Calculated properties

r2SCAN+rVV10 gives the clean TiC(100) surface with an adsorbed Mn_2 cluster (most stable structure located, not reacted with the substrate) (remark: this method missed its lab check) an average adatom–adatom binding energy per atom of the cluster, isolated-adatom reference (positive = attractive) of 0.50 eV, an adatom detachment energy (one atom, final state an isolated adatom) of 1.00 eV and an Eb = (E_slab + n E_atom − E_cluster/slab)/n of 2.48 eV.
binary-encounter-Bethe (BEB) theory on G0W0 levels//ωB97X-D3(BJ) predicts that gaseous SbH2Et (name: ethyldihydridoantimony) (remark: not checked against measurements) has an electron-impact TICS at 10 eV of 0.213 Å², an electron-impact TICS at 12 eV of 0.857 Å², an electron-impact TICS at 15 eV of 2.53 Å², an electron-impact TICS at 20 eV of 5.46 Å², an electron-impact TICS at 30 eV of 9.28 Å² and an electron-impact TICS at 50 eV of 11.7 Å².
harmonic transition-state theory on r2SCAN+rVV10//rev-vdW-DF2 gives the reaction O3* → O2* + O* on Ir(111) precovered with 7.8 CO per nm² (1.03 nm² cell) (remark: the same calculation in rev-vdW-DF2 missed its lab check on clean surfaces' barriers; the layer rearranges into a higher form than its reference, and a lower one may exist; an adsorbed state may be short-lived; it may split as it lands; no saddle, as the path falls straight to the products) a log10 of the forward rate constant in s⁻¹ at 200 °C of 13.0, a log10 of the forward rate constant in s⁻¹ at 300 °C of 13.1 and a log10 of the forward rate constant in s⁻¹ at 400 °C of 13.1.
r²SCAN predicts that oxygen trapped by the titanium vacancy in Ti3SiC2 (P63/mmc) (lowest-energy Ti site, O coordinated by 3 Ti, one Si atom moved from its own sublattice to the Ti sublattice) has a closest O-Ti contact of 1.97 Å and an off-center displacement of O from the vacancy at the nearest ideal Si site of 0.96 Å.